Computed values

crystal & space group & system & measured & functional & remark & calculated widest gap in the density of states around E$_F$ [eV] \\
\hline
Al2O3 & Pbcn & Te substituting for Al, 12.5% Te & undoped Al2O3 (α, R-3c): band gap = 8.8 eV (300 K) & DSH & doubtful & 2.546 \\